DFT-r2SCAN predicts that Sc2Au4ZnAl (10-10) (P-3m1) has a work function Φ of 4.13 eV.
r²SCAN+rVV10 gives PbAuScO5 (P4212) (no spin) an E_form of -1.63 eV per atom.
DFT-HSE06 gives ScInS2 (R-3m) a theoretical E_g^dir of 2.12 eV.
DD-RSH-CAM with spin-orbit coupling predicts that BaTe2O7 (Imma) has a theoretical band gap of 4.29 eV.